Q: What does DFT-PBEsol give for LiTi3O5 [Cm] (compare: mixture)?
A: The E_g (PBEsol) is 0.00 eV.

Task: estimate the DFT-PBEsol result for KBe4SbO7 [P6_3mc] (compare: mixture).
Answer: E_g (PBEsol) 3.47 eV